Computed values

According to LDA+SOC, Heusler TiCo$_2$Al in #225 (+3% uniaxial strain along [001], other dimensions held) has a net magnetic moment of 0.13 μB per atom. In experiments on unstrained TiCo2Al (L2_1, Fm-3m), the saturation moment per atom is 0.177 μB.